Calculated properties

rock-salt yttrium monosulfide in Fm-3m, #225
functional: RPBE
unit-cell parameter a: 5.5758 angstrom
experiment: a = 5.466 Å (NaCl type)

rutile TiO2 with 1 Al for Ti and 1 Ta for Ti in 8 formula units, lowest arrangement found, (110) film clamped to the lattice of RuO2, space group Cm, the ideal rutile cell's axes a ≤ b
functional: DFT (LDA)
remark: not checked against measurements; for one orientation of the dopants
unit cell parameter a: 4.465 angstrom
unit cell parameter b: 4.465 angstrom
cell parameter along the c axis: 3.077 angstrom
formula unit volume V_fu: 30.68 Å3
max. cell-angle deviation from 90°: 0.6 degrees

ZnO:Li,B (16.7 and 16.7 cat%, respectively), layered hexagonal structure with the layers fixed flat, stress-free, one quasi-random Zn32Li8B8O48 cell
functional: r2SCAN+rVV10
remark: not checked against measurements
a lattice parameter: 3.277 angstrom
unit-cell edge c: 4.485 angstrom

wurtzite-type AlN with beryllium substituted on 12.5% and silicon on 12.5% of the cation sites, stress-free, one quasi-random Al36Be6Si6N48 cell
functional: r2SCAN+rVV10
remark: not checked against measurements
a lattice parameter: 3.053 angstrom
unit-cell edge c: 4.900 angstrom